DFT results

- CaOCl (C2/m, no. 12), freestanding sheet, 1 layer: vdW-DF-C09 ionization energy 7.41 eV